Calculated properties

## Nb2TiRe in #10
MACE-MPA-0 (machine-learned potential) results
wavenumber of the lowest-lying optical phonon at the Brillouin zone centre (negative if imaginary): 140.7 cm^-1

## Cd2AlNbS6 in #146
PBE results
wavenumber of the lowest-lying optical phonon at the Brillouin zone centre (negative if imaginary): 41.71 cm^-1

## HfZrNiSi2 in I-4m2
SevenNet-l3i5 (machine-learned potential) results
wavenumber of the lowest-lying optical phonon at the Brillouin zone centre (negative if imaginary): -105.5 cm^-1

## BaSbCl in #9, under uniaxial strain of +1% in the [010] direction
PBEsol results
wavenumber of the lowest-lying optical phonon at the Brillouin zone centre (negative if imaginary): 29.26 cm^-1

## titanium disulfide in #164, +2% (0001) biaxial strain
r2SCAN+rVV10 results
wavenumber of the lowest-lying optical phonon at the Brillouin zone centre (negative if imaginary): 136.4 cm^-1

## InBSb2 in P3m1
PET-OMat-S (machine-learned potential) results
wavenumber of the lowest-lying optical phonon at the Brillouin zone centre (negative if imaginary): 38.72 cm^-1

## TiO2-II in Pbcn, +0.5% uniaxial strain along [001]
PBEsol results
wavenumber of the lowest-lying optical phonon at the Brillouin zone centre (negative if imaginary): 143.7 cm^-1

## Zr4CP4 in I4/mmm
PBEsol results
wavenumber of the lowest-lying optical phonon at the Brillouin zone centre (negative if imaginary): 28.47 cm^-1

## WMoTe4, two-dimensional (2D) nanosheet, isotropic in-plane strain of -0.8%
PBE results
wavenumber of the lowest-lying optical phonon at the Brillouin zone centre (negative if imaginary): 73.23 cm^-1

## diamond (carbon), +1.2% (001) biaxial strain
PBEsol results
wavenumber of the lowest-lying optical phonon at the Brillouin zone centre (negative if imaginary): 1280 cm^-1

## CaCdBiF in #129
PET-MAD-S 1.6 (machine-learned potential) results
wavenumber of the lowest-lying optical phonon at the Brillouin zone centre (negative if imaginary): 55.34 cm^-1

## CdSnAl4O8 in #12
SevenNet-l3i5 (machine-learned potential) results
wavenumber of the lowest-lying optical phonon at the Brillouin zone centre (negative if imaginary): -192.7 cm^-1

## LiCl in P63mc, +3% shear strain between [0001] and [11-20]
PBEsol results
wavenumber of the lowest-lying optical phonon at the Brillouin zone centre (negative if imaginary): 72.74 cm^-1
mean high-frequency relative permittivity: 2.540
n_avg (long-wavelength limit, mean over directions): 1.594
expt.: unstrained LiCl (Fm-3m): electronic permittivity 2.79 (low temperature); unstrained LiCl (NaCl type, Fm-3m): refractive index 1.662 (at 589 nm, 291 K)

## LiAlNCl in #160
PBE+D3(BJ) results
wavenumber of the lowest-lying optical phonon at the Brillouin zone centre (negative if imaginary): 82.72 cm^-1

## CuInC2O6 in #148
SevenNet-l3i5 (machine-learned potential) results
wavenumber of the lowest-lying optical phonon at the Brillouin zone centre (negative if imaginary): 71.92 cm^-1

## KYS2 in #166, 3 GPa
PBE results
wavenumber of the lowest-lying optical phonon at the Brillouin zone centre (negative if imaginary): 117.0 cm^-1

## strontium hydride fluoride in #216, -1.5% (001) biaxial strain
PBEsol results
wavenumber of the lowest-lying optical phonon at the Brillouin zone centre (negative if imaginary): 231.7 cm^-1
mean high-frequency relative permittivity: 2.844

## alpha-diplatinum silicide, (110) in-plane biaxial strain of +2.4%, no out-of-plane cell relaxation
PET-MAD-S 1.6 (machine-learned potential) results
remark: doubtful
wavenumber of the lowest-lying optical phonon at the Brillouin zone centre (negative if imaginary): 129.6 cm^-1

## wurtzite magnesium oxide in #186, under uniaxial strain of -2.4% in the [1-100] direction
PBE results
wavenumber of the lowest-lying optical phonon at the Brillouin zone centre (negative if imaginary): 174.8 cm^-1

## TaW in Cmmm, -1.2% biaxial strain in the (100) plane
CHGNet 0.3.0 (machine-learned potential) results
wavenumber of the lowest-lying optical phonon at the Brillouin zone centre (negative if imaginary): 46.49 cm^-1

## LiH2N in #56
PBE+D3(BJ) results
wavenumber of the lowest-lying optical phonon at the Brillouin zone centre (negative if imaginary): 105.5 cm^-1
mean high-frequency relative permittivity: 2.978
n_avg (long-wavelength limit, mean over directions): 1.726

## ZrNb5CN5 in #156
PET-OMat-S (machine-learned potential) results
wavenumber of the lowest-lying optical phonon at the Brillouin zone centre (negative if imaginary): 78.51 cm^-1

## SbSc3O6 in #146
SevenNet-l3i5+D3(BJ) (machine-learned potential) results
wavenumber of the lowest-lying optical phonon at the Brillouin zone centre (negative if imaginary): 89.53 cm^-1

## GaAlSbBi in #156, +1.5% (0001) biaxial strain
PW91 results
wavenumber of the lowest-lying optical phonon at the Brillouin zone centre (negative if imaginary): 34.80 cm^-1

## SnSi5 in #156, -0.5% (0001) biaxial strain
PET-MAD-S 1.6 (machine-learned potential) results
wavenumber of the lowest-lying optical phonon at the Brillouin zone centre (negative if imaginary): 68.58 cm^-1

## HfZr3Mo2N6 in #164
PET-MAD-S 1.6 (machine-learned potential) results
wavenumber of the lowest-lying optical phonon at the Brillouin zone centre (negative if imaginary): 72.50 cm^-1

## Pb2CaCl6 in #139
PBE results
wavenumber of the lowest-lying optical phonon at the Brillouin zone centre (negative if imaginary): -49.80 cm^-1

## ZrMoN2 in #187
MACE-MPA-0 (machine-learned potential) results
wavenumber of the lowest-lying optical phonon at the Brillouin zone centre (negative if imaginary): -77.12 cm^-1

## In5P2As2Sb in Imm2
PET-MAD-S 1.6 (machine-learned potential) results
wavenumber of the lowest-lying optical phonon at the Brillouin zone centre (negative if imaginary): 39.67 cm^-1

## boron nitride in #42, under uniaxial strain of -2% in the [010] direction
rev-vdW-DF2 results
wavenumber of the lowest-lying optical phonon at the Brillouin zone centre (negative if imaginary): 739.4 cm^-1

## alpha-germanium telluride in #160
SevenNet-l3i5 (machine-learned potential) results
wavenumber of the lowest-lying optical phonon at the Brillouin zone centre (negative if imaginary): 107.1 cm^-1

## Li2GeMoO6 in #148
PBEsol results
wavenumber of the lowest-lying optical phonon at the Brillouin zone centre (negative if imaginary): 111.0 cm^-1
mean high-frequency relative permittivity: 6.179
n_avg (long-wavelength limit, mean over directions): 2.486
double refraction (n_e − n_o): -0.005